First-principles data

We ran sX-LDA on a (010)-oriented CdZn4Te5 surface (Cm) (film thickness 6.5 Å) and found that its computed band gap E_g is 2.02 eV.